formula, symmetry, functional, remark, bulk elastic modulus [GPa], experiment
HfZrS3Se, Pm, vdW-DF2, -, 31, -
Nb8Cd, I4/mmm, r²SCAN, -, 163, -
Mo4Al2CN, P-31m, PET-OMat-S (machine-learned potential), -, 209, -
Sc2BiSbO8, Cmmm, SevenNet-0 (machine-learned potential), -, 150, -
W2MoCo2Si4, P3m1, GGA-PBEsol, -, 201, -
Zr3IrNi3Si5, R3m, MACE-MPA-0 (machine-learned potential), -, 122, -
In7P5Sb2, R3m, SevenNet-0 (machine-learned potential), -, 44, -
Pt5Ge, C2/m, PET-MAD-S 1.6 (machine-learned potential), -, 212, -
ZrNb3O6, R-3, MACE-MPA-0 (machine-learned potential), -, 125, -
tiemannite (mercuric selenide), -, WC, -, 51, bulk modulus 51.7 GPa (zincblende)
ZrNbMnFe, F-43m, GGA-PBEsol, -, 205, -
RbCuF6, R-3, r²SCAN, -, 19, -
Zn6IrPt, P4/mmm, SevenNet-l3i5 (machine-learned potential), -, 141, -
Ti4PbSiC2, P-6m2, HSE12s, -, 164, -
Hf2VNi3, R-3m, PET-OMat-S (machine-learned potential), -, 156, -
V7Ag, I4/mmm, MACE-MPA-0 (machine-learned potential), -, 142, -
RbTlIn2Cl4, P2/m, PET-OMat-S (machine-learned potential), -, 17, -
SrWF6, Fm-3m, PET-OMat-S (machine-learned potential), -, 48, -
FeCo4Ni2, R3m, MEAM (force field), doubtful: the cell isn't fully relaxed, 219, -
HfTa2SiC4, P3m1, HSE06, -, 195, -
Ca3Ta2O3Se4, P63, SevenNet-l3i5 (machine-learned potential), -, 49, -
Sr4AuZn3, Pmm2, SevenNet-0 (machine-learned potential), -, 23, -
BeHg3STe3, R3m, SevenNet-0 (machine-learned potential), -, 41, -
NiRu4Al5, P3m1, PET-OMat-S (machine-learned potential), -, 151, -